Calculated properties

Task: estimate the r²SCAN+rVV10//rev-vdW-DF2 result for the reaction CH3O* → CH3* + O* on Ni/Si-terminated NiSi(111) (remark: the same calculation in rev-vdW-DF2 missed its lab check).
Answer: intrinsic activation energy of the surface step, from the adsorbed reactant 1.56 eV